First-principles data

TaPbSrTlO6 in R3, No. 146 was studied in mBJ, where its calculated Tran–Blaha modified Becke–Johnson (TB-mBJ) electronic band gap equals 2.85 eV.